Simulation summary

[PBE0-D3(BJ)] gaseous BiCl3: permanent dipole moment = 3.77 D, ε_HOMO = -8.81 eV, computed HOMO-LUMO separation = 6.51 eV, E_ZPE = 8.0 kJ mol⁻¹, S° at T = 298 K = 348 J/(mol K), harmonic wavenumber of the strongest infrared band = 329 cm^-1
[ωB97X-D3(BJ)] gaseous SiF(CH3)2(N(CH3)2): total dipole moment = 1.78 D
[scalar-relativistic r2SCAN] pair of neutral Ni and Zn atoms in vacuum, lowest state identified, negative values mean the zinc end is negative: electric dipole moment at an internuclear distance of 0.25 Å = -1.91 D, electric dipole moment at an internuclear distance of 0.3 Å = -0.43 D, electric dipole moment at an internuclear distance of 0.35 Å = 0.57 D, electric dipole moment at an internuclear distance of 0.4 Å = -0.22 D, electric dipole moment at an internuclear distance of 0.45 Å = -0.23 D, electric dipole moment at an internuclear distance of 0.5 Å = -0.18 D
[scalar-relativistic r2SCAN] pair of neutral Li and Br atoms in vacuum, lowest state identified, negative values mean the bromine end is negative: electric dipole moment at an internuclear distance of 1.4 Å = -4.54 D, electric dipole moment at an internuclear distance of 1.5 Å = -4.78 D, electric dipole moment at an internuclear distance of 1.6 Å = -5.07 D, electric dipole moment at an internuclear distance of 1.8 Å = -5.72 D
[ωB97M-V without VV10//ωB97X-D3(BJ)] gaseous RuFCl2, name: dichlorofluororuthenium: permanent dipole moment = 1.13 D
[PBE0-D3(BJ)] gaseous [Cd(OH)2]2 (remark: a structure keeps a stray imaginary mode): permanent dipole moment = 0.21 D, ε_HOMO = -7.69 eV, computed HOMO-LUMO separation = 5.83 eV, E_ZPE = 136.4 kJ mol⁻¹, S° at T = 298 K = 453 J/(mol K), harmonic wavenumber of the strongest infrared band = 567 cm^-1
[scalar-relativistic r2SCAN] pair of neutral Na and Si atoms in vacuum, lowest state identified, negative values mean the silicon end is negative: electric dipole moment at an internuclear distance of 1.4 Å = -2.28 D, electric dipole moment at an internuclear distance of 1.5 Å = -2.79 D, electric dipole moment at an internuclear distance of 1.6 Å = -3.39 D, electric dipole moment at an internuclear distance of 1.8 Å = -4.51 D, electric dipole moment at an internuclear distance of 2 Å = -5.36 D, electric dipole moment at an internuclear distance of 2.2 Å = -6.01 D
[PBE0-D3(BJ)] gaseous MoBr4: permanent dipole moment = 0.00 D, ε_HOMO = -7.07 eV, computed HOMO-LUMO separation = 3.52 eV, E_ZPE = 9.1 kJ mol⁻¹, S° at T = 298 K = 406 J/(mol K), harmonic wavenumber of the strongest infrared band = 323 cm^-1